Calculated properties

Al3Sc (scandium trialuminide) (Pm-3m, No. 221), Y dopant on a Sc site (YSc)
functional: r2SCAN
Bader charge of Y: 1.16 e
magnetic moment of Y: 0 μB
shortest Y-Al distance: 2.94 Å